formula & system & functional & shortest Ag-Mo distance from the solute [Å] & Bader charge of the Ag solute [e] & Voronoi volume of the Ag solute [Å³] \\
\hline
sigma-9 (114)[1$\bar{1}$0] symmetric tilt grain boundary in bcc Mo containing Ag & energetically preferred site, 0.84 nm² of boundary area per solute atom & r²SCAN & 2.78 & -0.34 & 19.9 \\